DFT results

Formula, Space group, System, experimental value, Method, Result
SiGe, R3m, "neutral Ge-on-Si antisite (next to 1 Ge and 3 Si), under +2.4% of biaxial strain in the (0001) plane ({111} on the underlying cubic axes), 32-atom cell", -, GGA-PBEsol, calculated highest occupied to lowest unoccupied eigenvalue gap 0.000 eV
HfZrN₂, "P2/m, no. 10", -, -, GGA-PBEsol, mass per unit volume 10.68 g/cm3; mean NN distance 2.244 Å; lattice parameter along the a axis 5.550 Å; cell length b 3.198 Å; c lattice constant 7.821 Å; conventional unit-cell parameter β 90.13 degrees
α-SnS, Pnma, "sheet, 3 layers", "SnS (Pnma): electron affinity 3.65 eV (single crystal, 300 K, XPS and IPES)", r²SCAN+rVV10, EA 3.42 eV
SnGe₂SeTe₂(010) surface, "Cm, no. 8", 4.2 Å thick film, -, PW91, EA 3.87 eV